First-principles data

Ti$_2$CP (P6$_3$/mmc, #194); GGA-PBE; calculated VBM–CBM gap: 0.0 eV
zircon-type TiSiO$_4$, spin polarisation off; GGA-PBE; V/N: 10 Å^3/atom
K2CrF4 (P21/c); r2SCAN+U+rVV10; E$_f$: -2.9 eV/atom
MgMn2NiP2 (P-4m2); r²SCAN; calculated VBM–CBM gap: 0.0 eV